HISS gives Si DB with Si_2O backbonding near the Al2O3/Si(001) interface (0.6 Å into the Si from interface 1, the upper (001) face of Si against Al2O3, total charge +1, reaction: Si-H + H on an anion → bare Si + H2) (remark: one path at one site in one model; the end is hardly a minimum; the same calculation in HSE06 missed its lab check) an energy of the final state relative to the neutral dangling bond alone, H2 in the gas and a hole at the valence edge of Si of -0.55 eV.

r2SCAN gives a defect pair of an oxygen interstitial and a hydrogen interstitial (O_i–H_i) in IGZO (space group P2/m) (Ga and Zn ordered in rows, charge +1, C1 symmetry, local vibrational mode: the 2nd highest of 4, a bend or wag of H across its bond to O) a share of the mode's kinetic energy (on the defect's H) of 0.94 and a share of the mode's kinetic energy (on an O 0.99 Å from the defect's H) of 0.03.